crystal  symmetry  theory  result
Au2SiP2  Cmcm  MACE-MPA-0 (machine-learned potential)  ΔH_f 0.14 eV atom⁻¹
Ti2NCl  P-6m2  GGA-PBE  calculated band gap 0.00 eV